Relaxed structures from a DFT study of Mo(C6H6)(CO)3 adsorbed on Mo(110) precovered with 9.1 CO per nm²

They can include metastable forms and reference structures, such as a clean host or a free molecule. Learned potentials proposed many of the starting structures, and made any amorphous part.

A slab (C25H6Mo101O19), relaxed in rev-vdW-DF2 with the first 50 atoms held:
151
Lattice="13.6343 0 0 -4.5448 12.8545 0 0 0 25" pbc="T T F"
Mo 0 0 6
Mo 2.727 0 6
Mo 5.454 0 6
Mo 8.181 0 6
Mo 10.907 0 6
Mo -0.909 2.571 6
Mo 1.818 2.571 6
Mo 4.545 2.571 6
Mo 7.272 2.571 6
Mo 9.998 2.571 6
Mo -1.818 5.142 6
Mo 0.909 5.142 6
Mo 3.636 5.142 6
Mo 6.363 5.142 6
Mo 9.089 5.142 6
Mo -2.727 7.713 6
Mo 0 7.713 6
Mo 2.727 7.713 6
Mo 5.454 7.713 6
Mo 8.181 7.713 6
Mo -3.636 10.284 6
Mo -0.909 10.284 6
Mo 1.818 10.284 6
Mo 4.545 10.284 6
Mo 7.272 10.284 6
Mo 0.909 1.286 8.226
Mo 3.636 1.286 8.226
Mo 6.363 1.286 8.226
Mo 9.089 1.286 8.226
Mo 11.816 1.286 8.226
Mo 0 3.856 8.226
Mo 2.727 3.856 8.226
Mo 5.454 3.856 8.226
Mo 8.181 3.856 8.226
Mo 10.907 3.856 8.226
Mo -0.909 6.427 8.226
Mo 1.818 6.427 8.226
Mo 4.545 6.427 8.226
Mo 7.272 6.427 8.226
Mo 9.999 6.427 8.226
Mo -1.818 8.998 8.226
Mo 0.909 8.998 8.226
Mo 3.636 8.998 8.226
Mo 6.363 8.998 8.226
Mo 9.089 8.998 8.226
Mo -2.727 11.569 8.226
Mo 0 11.569 8.226
Mo 2.727 11.569 8.226
Mo 5.454 11.569 8.226
Mo 8.181 11.569 8.226
Mo 8.197 0.045 10.409
Mo -0.894 2.56 10.429
Mo 1.813 2.569 10.434
Mo 7.261 2.594 10.433
Mo 10.022 2.608 10.44
Mo 0.903 5.125 10.414
Mo 3.641 5.134 10.432
Mo 0.002 7.707 10.386
Mo 2.735 7.707 10.435
Mo 5.447 7.718 10.449
Mo 10.907 7.688 10.445
Mo -0.929 10.292 10.426
Mo 1.789 10.267 10.42
Mo -4.539 12.841 10.448
Mo 2.739 0.003 10.469
Mo 5.455 0.009 10.51
Mo 4.547 2.563 10.479
Mo -1.802 5.123 10.455
Mo 6.359 5.149 10.451
Mo 9.093 5.185 10.461
Mo 8.161 7.734 10.466
Mo 4.549 10.267 10.479
Mo 7.264 10.287 10.457
Mo 9.982 10.266 10.47
Mo 6.37 12.822 10.451
Mo 2.781 11.54 12.539
Mo 9.106 1.277 12.56
Mo 11.892 1.354 12.634
Mo 10.93 3.848 12.61
Mo 1.805 6.408 12.581
Mo 9.99 6.447 12.598
Mo 0.894 8.981 12.575
Mo 9.105 8.976 12.587
Mo 0.883 1.272 12.682
Mo 3.541 1.345 12.674
Mo 5.452 3.849 12.695
Mo 8.198 3.844 12.679
Mo 0.033 3.873 12.689
Mo 2.728 3.91 12.694
Mo -0.945 6.377 12.66
Mo 7.279 6.439 12.694
Mo 4.537 6.465 12.661
Mo -1.782 8.962 12.666
Mo 3.578 8.952 12.71
Mo -2.692 11.537 12.712
Mo 5.474 11.623 12.697
Mo 6.381 1.249 12.763
Mo 6.311 9.016 12.761
Mo 0.061 11.581 12.76
Mo 8.188 11.555 12.774
C 7.918 0.099 14.08
C 1.658 10.515 14.082
C 5.047 9.816 14.249
C 4.816 0.477 14.282
C 9.091 3.165 14.346
C -1.606 5.333 14.272
C 9.307 10.686 14.307
O 9.234 0.167 14.351
C 6.327 3.379 14.447
C 8.286 5.89 14.369
C -1.059 8.214 14.416
O 2.009 9.24 14.355
C -1.716 11.008 14.389
C 3.58 3.814 14.542
C 7.22 8.488 14.489
C 7.268 12.002 14.524
C 1.162 0.664 14.613
C 11.945 1.961 14.574
C 0.765 3.587 14.57
C 5.174 6.31 14.591
C 1.93 6.438 14.629
O 3.826 1.142 14.752
Mo 1.779 12.268 15.096
O 11.677 5.027 15.36
O 4.8 10.01 15.4
O 9.463 10.332 15.422
O 9.334 2.908 15.463
O 8.671 5.805 15.474
O -0.764 8.057 15.539
O -1.472 10.873 15.533
O 6.528 3.242 15.597
O 7.524 8.398 15.609
O 6.97 12.088 15.646
O 11.983 2.153 15.714
O 0.912 3.529 15.72
O 3.743 3.806 15.694
O 5.365 6.282 15.736
O 1.203 0.471 15.755
O 1.979 6.492 15.78
H 7.892 1.423 16.932
H 2.934 9.964 16.935
H 4.383 11.994 16.867
C 7.264 0.536 17.017
C 2.485 10.954 17.019
C 3.304 12.1 16.983
C 5.861 0.669 17.116
H 5.406 1.66 17.102
H 0.442 10.202 17.066
C 1.077 11.088 17.093
C 0.496 12.373 17.155
H -0.588 12.481 17.172

A slab (C25H6Mo101O19), relaxed in rev-vdW-DF2 with the first 50 atoms held:
151
Lattice="13.6343 0 0 -4.5448 12.8545 0 0 0 25" pbc="T T F"
Mo 0 0 6
Mo 2.727 0 6
Mo 5.454 0 6
Mo 8.181 0 6
Mo 10.907 0 6
Mo -0.909 2.571 6
Mo 1.818 2.571 6
Mo 4.545 2.571 6
Mo 7.272 2.571 6
Mo 9.998 2.571 6
Mo -1.818 5.142 6
Mo 0.909 5.142 6
Mo 3.636 5.142 6
Mo 6.363 5.142 6
Mo 9.089 5.142 6
Mo -2.727 7.713 6
Mo 0 7.713 6
Mo 2.727 7.713 6
Mo 5.454 7.713 6
Mo 8.181 7.713 6
Mo -3.636 10.284 6
Mo -0.909 10.284 6
Mo 1.818 10.284 6
Mo 4.545 10.284 6
Mo 7.272 10.284 6
Mo 0.909 1.286 8.226
Mo 3.636 1.286 8.226
Mo 6.363 1.286 8.226
Mo 9.089 1.286 8.226
Mo 11.816 1.286 8.226
Mo 0 3.856 8.226
Mo 2.727 3.856 8.226
Mo 5.454 3.856 8.226
Mo 8.181 3.856 8.226
Mo 10.907 3.856 8.226
Mo -0.909 6.427 8.226
Mo 1.818 6.427 8.226
Mo 4.545 6.427 8.226
Mo 7.272 6.427 8.226
Mo 9.999 6.427 8.226
Mo -1.818 8.998 8.226
Mo 0.909 8.998 8.226
Mo 3.636 8.998 8.226
Mo 6.363 8.998 8.226
Mo 9.089 8.998 8.226
Mo -2.727 11.569 8.226
Mo 0 11.569 8.226
Mo 2.727 11.569 8.226
Mo 5.454 11.569 8.226
Mo 8.181 11.569 8.226
Mo 8.201 0.041 10.413
Mo -0.886 2.571 10.409
Mo 1.819 2.568 10.443
Mo 7.257 2.587 10.438
Mo 10.021 2.609 10.437
Mo 0.91 5.13 10.41
Mo 3.643 5.133 10.435
Mo -0.004 7.708 10.385
Mo 2.744 7.713 10.435
Mo -0.93 10.289 10.435
Mo 1.791 10.262 10.415
Mo -4.536 12.848 10.436
Mo 6.367 12.839 10.437
Mo 5.449 0.001 10.514
Mo 4.546 2.559 10.478
Mo -1.806 5.126 10.452
Mo 6.359 5.145 10.455
Mo 9.084 5.177 10.462
Mo 5.454 7.714 10.451
Mo 8.148 7.734 10.467
Mo 10.878 7.698 10.467
Mo 4.562 10.271 10.478
Mo 7.27 10.281 10.453
Mo 9.992 10.281 10.455
Mo -1.808 12.853 10.477
Mo 2.785 11.524 12.53
Mo 9.101 1.272 12.58
Mo 11.838 1.308 12.595
Mo 10.927 3.84 12.61
Mo 1.795 6.387 12.585
Mo 9.988 6.419 12.595
Mo 0.912 8.969 12.564
Mo 0.861 1.267 12.687
Mo 3.551 1.339 12.68
Mo -0.005 3.845 12.683
Mo 5.448 3.834 12.7
Mo 8.201 3.834 12.68
Mo 2.715 3.903 12.691
Mo -0.944 6.367 12.662
Mo 7.256 6.417 12.694
Mo 4.527 6.453 12.663
Mo 3.593 8.94 12.718
Mo -1.783 8.972 12.674
Mo 9.095 9.004 12.694
Mo -2.707 11.568 12.696
Mo 5.49 11.618 12.717
Mo 8.15 11.567 12.667
Mo 6.387 1.234 12.759
Mo 6.314 9.025 12.778
Mo 0.053 11.555 12.759
C 7.943 0.048 14.085
C 1.684 10.476 14.075
C 4.822 0.44 14.275
C 9.161 3.136 14.315
C -1.636 5.36 14.285
C -0.826 8.285 14.33
O 2.06 9.21 14.35
C 5.108 9.881 14.271
O 9.263 0.11 14.36
C 8.139 5.797 14.418
C 9.963 8.368 14.417
C -1.94 10.926 14.441
C 6.297 3.323 14.45
C 7.138 8.43 14.539
C 1.264 0.592 14.564
C 11.941 1.177 14.638
C 0.529 3.392 14.594
C 3.46 3.744 14.577
C 5.08 6.243 14.615
C 1.848 6.3 14.634
C 8.558 11.073 14.601
O 3.853 1.128 14.752
Mo 1.778 12.227 15.091
O 9.462 2.873 15.419
O 11.639 5.028 15.363
O -0.499 8.144 15.449
O 4.831 10.076 15.415
O 8.453 5.664 15.536
O 10.193 8.102 15.532
O 6.518 3.166 15.594
O -1.723 10.768 15.586
O 1.345 0.439 15.713
O 0.641 3.299 15.745
O 3.623 3.717 15.727
O 7.312 8.306 15.683
O 8.666 10.93 15.747
O 11.936 1.119 15.79
O 5.243 6.192 15.761
O 1.863 6.306 15.787
H 2.914 9.925 16.933
H 4.331 11.976 16.933
C 7.188 0.493 17.045
H 7.805 1.391 16.989
H 0.413 10.123 16.983
C 2.447 10.906 17.015
C 1.034 11.018 17.042
C 3.248 12.065 17.016
C 5.781 0.603 17.102
H 5.311 1.587 17.085
C 0.433 12.294 17.102
H -0.653 12.386 17.085

A slab (C25H6Mo101O19), relaxed in rev-vdW-DF2 with the first 50 atoms held:
151
Lattice="13.6343 0 0 -4.5448 12.8545 0 0 0 25" pbc="T T F"
Mo 0 0 6
Mo 2.727 0 6
Mo 5.454 0 6
Mo 8.181 0 6
Mo 10.907 0 6
Mo -0.909 2.571 6
Mo 1.818 2.571 6
Mo 4.545 2.571 6
Mo 7.272 2.571 6
Mo 9.998 2.571 6
Mo -1.818 5.142 6
Mo 0.909 5.142 6
Mo 3.636 5.142 6
Mo 6.363 5.142 6
Mo 9.089 5.142 6
Mo -2.727 7.713 6
Mo 0 7.713 6
Mo 2.727 7.713 6
Mo 5.454 7.713 6
Mo 8.181 7.713 6
Mo -3.636 10.284 6
Mo -0.909 10.284 6
Mo 1.818 10.284 6
Mo 4.545 10.284 6
Mo 7.272 10.284 6
Mo 0.909 1.286 8.226
Mo 3.636 1.286 8.226
Mo 6.363 1.286 8.226
Mo 9.089 1.286 8.226
Mo 11.816 1.286 8.226
Mo 0 3.856 8.226
Mo 2.727 3.856 8.226
Mo 5.454 3.856 8.226
Mo 8.181 3.856 8.226
Mo 10.907 3.856 8.226
Mo -0.909 6.427 8.226
Mo 1.818 6.427 8.226
Mo 4.545 6.427 8.226
Mo 7.272 6.427 8.226
Mo 9.999 6.427 8.226
Mo -1.818 8.998 8.226
Mo 0.909 8.998 8.226
Mo 3.636 8.998 8.226
Mo 6.363 8.998 8.226
Mo 9.089 8.998 8.226
Mo -2.727 11.569 8.226
Mo 0 11.569 8.226
Mo 2.727 11.569 8.226
Mo 5.454 11.569 8.226
Mo 8.181 11.569 8.226
Mo 8.195 0.036 10.412
Mo 13.63 0.004 10.42
Mo -0.901 2.583 10.42
Mo 1.819 2.562 10.435
Mo 7.264 2.592 10.436
Mo 10.011 2.599 10.424
Mo 0.908 5.132 10.408
Mo 3.645 5.131 10.43
Mo 0.003 7.711 10.39
Mo 2.746 7.714 10.436
Mo -0.917 10.278 10.436
Mo 1.788 10.274 10.428
Mo 7.268 10.278 10.449
Mo 6.366 12.84 10.436
Mo 5.467 0.011 10.496
Mo 4.542 2.554 10.475
Mo -1.805 5.132 10.452
Mo 6.361 5.144 10.454
Mo 9.103 5.17 10.473
Mo 5.454 7.711 10.451
Mo 8.148 7.733 10.46
Mo 10.885 7.707 10.468
Mo 4.564 10.267 10.476
Mo 9.994 10.288 10.461
Mo -1.798 12.826 10.516
Mo 2.802 11.531 12.536
Mo 9.096 1.266 12.575
Mo 11.831 1.338 12.589
Mo 1.813 6.41 12.579
Mo 9.979 6.442 12.589
Mo 0.928 8.954 12.576
Mo -2.773 11.585 12.592
Mo 6.368 1.197 12.746
Mo 0.854 1.28 12.674
Mo 3.558 1.347 12.691
Mo 5.45 3.833 12.691
Mo 8.19 3.82 12.683
Mo 0.04 3.859 12.663
Mo 2.719 3.903 12.687
Mo 10.912 3.853 12.685
Mo -0.94 6.377 12.662
Mo 4.54 6.447 12.667
Mo 7.269 6.418 12.693
Mo 3.602 8.949 12.713
Mo -1.791 8.966 12.688
Mo 9.104 9.03 12.695
Mo 5.508 11.626 12.717
Mo 8.141 11.576 12.668
Mo 6.317 9.023 12.77
Mo -0.014 11.496 12.909
C 7.979 0.03 14.115
C -1.607 5.188 14.114
C 1.693 10.492 14.068
C 4.844 0.468 14.281
C -0.846 8.227 14.34
C 5.1 9.865 14.266
O 9.296 0.098 14.361
C 9.036 3.061 14.355
C 8.197 5.812 14.4
C 9.991 8.48 14.434
O 2.055 9.222 14.358
C -1.335 10.984 14.36
C 1.252 0.622 14.55
C 6.263 3.335 14.461
C 7.168 8.444 14.526
C 11.93 1.31 14.637
C 0.626 3.445 14.567
C 3.49 3.778 14.566
C 5.138 6.247 14.604
C 1.96 6.366 14.624
C 8.418 11.15 14.642
O 3.867 1.148 14.761
O 11.412 4.498 14.919
Mo 1.811 12.248 15.101
O 4.835 10.065 15.412
O -1.782 10.845 15.449
O 9.258 2.762 15.465
O 8.54 5.689 15.512
O -0.509 8.081 15.456
O 6.456 3.177 15.607
O 10.201 8.233 15.558
O 1.347 0.419 15.688
O 0.735 3.358 15.719
O 3.642 3.762 15.718
O 5.312 6.199 15.75
O 7.341 8.318 15.671
O 11.929 1.294 15.789
O 2.003 6.393 15.776
O 8.497 11.023 15.79
H 2.889 9.9 16.917
H 7.833 1.36 17.04
H 0.392 10.127 16.954
C 2.434 10.886 17.01
C 1.022 11.015 17.027
H 4.331 11.932 16.968
C 3.248 12.035 17.039
C 7.204 0.469 17.078
C 5.798 0.596 17.12
H 5.339 1.585 17.112
C 0.435 12.297 17.1
H -0.65 12.403 17.073

A slab (C25H6Mo101O19), relaxed in rev-vdW-DF2 with the first 50 atoms held:
151
Lattice="13.6343 0 0 -4.5448 12.8545 0 0 0 30" pbc="T T F"
Mo 0 0 6
Mo 2.727 0 6
Mo 5.454 0 6
Mo 8.181 0 6
Mo 10.907 0 6
Mo -0.909 2.571 6
Mo 1.818 2.571 6
Mo 4.545 2.571 6
Mo 7.272 2.571 6
Mo 9.998 2.571 6
Mo -1.818 5.142 6
Mo 0.909 5.142 6
Mo 3.636 5.142 6
Mo 6.363 5.142 6
Mo 9.089 5.142 6
Mo -2.727 7.713 6
Mo 0 7.713 6
Mo 2.727 7.713 6
Mo 5.454 7.713 6
Mo 8.181 7.713 6
Mo -3.636 10.284 6
Mo -0.909 10.284 6
Mo 1.818 10.284 6
Mo 4.545 10.284 6
Mo 7.272 10.284 6
Mo 0.909 1.286 8.226
Mo 3.636 1.286 8.226
Mo 6.363 1.286 8.226
Mo 9.089 1.286 8.226
Mo 11.816 1.286 8.226
Mo 0 3.856 8.226
Mo 2.727 3.856 8.226
Mo 5.454 3.856 8.226
Mo 8.181 3.856 8.226
Mo 10.907 3.856 8.226
Mo -0.909 6.427 8.226
Mo 1.818 6.427 8.226
Mo 4.545 6.427 8.226
Mo 7.272 6.427 8.226
Mo 9.999 6.427 8.226
Mo -1.818 8.998 8.226
Mo 0.909 8.998 8.226
Mo 3.636 8.998 8.226
Mo 6.363 8.998 8.226
Mo 9.089 8.998 8.226
Mo -2.727 11.569 8.226
Mo 0 11.569 8.226
Mo 2.727 11.569 8.226
Mo 5.454 11.569 8.226
Mo 8.181 11.569 8.226
Mo 5.455 0.002 10.429
Mo 13.621 0.022 10.438
Mo 7.246 2.542 10.43
Mo 1.797 2.583 10.441
Mo 9.998 2.574 10.43
Mo 0.917 5.148 10.44
Mo 0.027 7.741 10.437
Mo 10.882 7.687 10.442
Mo -0.915 10.283 10.44
Mo 7.276 10.277 10.45
Mo 3.617 12.831 10.424
Mo 2.73 0.002 10.483
Mo 4.521 2.574 10.453
Mo 12.715 2.577 10.451
Mo -1.804 5.133 10.453
Mo 3.635 5.15 10.46
Mo 9.115 5.123 10.452
Mo 6.361 5.161 10.477
Mo 2.757 7.713 10.454
Mo 5.453 7.718 10.456
Mo 8.154 7.717 10.47
Mo -3.64 10.3 10.464
Mo 1.805 10.304 10.461
Mo 4.563 10.277 10.47
Mo 6.352 12.851 10.451
Mo 3.655 1.252 12.571
Mo 6.403 1.281 12.588
Mo 7.294 6.419 12.586
Mo 10.003 6.442 12.605
Mo 0.926 8.981 12.59
Mo 3.624 9.049 12.595
Mo -2.74 11.571 12.581
Mo 2.699 11.587 12.571
Mo 5.435 11.618 12.596
Mo 0.903 1.285 12.689
Mo 9.075 1.288 12.655
Mo 11.795 1.314 12.681
Mo 2.72 3.844 12.682
Mo 5.477 3.797 12.701
Mo 10.914 3.844 12.694
Mo 0.051 3.87 12.674
Mo 8.255 3.913 12.681
Mo -0.948 6.358 12.68
Mo 1.804 6.479 12.705
Mo 9.126 8.983 12.709
Mo -1.772 9.066 12.684
Mo 0.026 11.585 12.665
Mo 8.177 11.583 12.672
Mo 4.549 6.411 12.787
Mo 6.371 9.016 12.799
C -1.683 5.2 14.136
C -0.8 10.086 14.096
C 5.255 9.978 14.234
C 1.907 0.574 14.3
C 6.426 2.962 14.307
C 8.677 4.907 14.39
C 5.501 5.706 14.447
C 0.818 7.034 14.395
C 3.583 7.271 14.377
C 10.106 8.306 14.356
C 12.528 0.973 14.54
C 3.538 3.3 14.461
C 7.203 8.326 14.507
C 8.86 11.02 14.496
C 9.513 1.022 14.626
C 0.719 3.51 14.56
O -0.174 10.856 14.836
O 11.448 4.396 14.915
O 4.876 10.323 15.309
O 2.308 0.288 15.369
O 6.68 2.586 15.393
O 8.846 5.334 15.468
O 0.503 7.302 15.49
O 3.404 7.65 15.475
O 10.417 8.035 15.454
O 3.767 3.053 15.578
O 5.821 5.565 15.562
O 7.42 8.062 15.623
O 9.137 10.882 15.623
O 12.738 0.904 15.685
O 0.847 3.407 15.71
O 9.648 0.894 15.771
H 6.215 11.727 16.958
H 6.612 9.402 17.792
C 6.761 11.573 17.888
H 11.639 0.846 18.217
C 6.978 10.257 18.359
C 7.251 12.694 18.602
O 3.025 12.032 18.654
C 4.028 11.826 19.195
C 7.638 10.07 19.601
C 7.913 12.489 19.837
H 7.783 9.061 19.987
Mo 5.782 11.473 20.042
C 8.146 11.177 20.323
H 12.815 0.492 20.406
C 4.882 10.057 21.096
H 8.673 11.026 21.263
C 5.252 12.751 21.458
O 4.377 9.208 21.701
O 9.51 0.663 22.278
